- TiTaNb2N4 (space group P4mm), (110) surface plane, thickness t = 8.6 Å: r²SCAN E_vac − EF 2.9 eV
- RhZn8 (space group I4/mmm), (110) surface plane, thickness t = 11.5 Å: LDA E_vac − EF 4.6 eV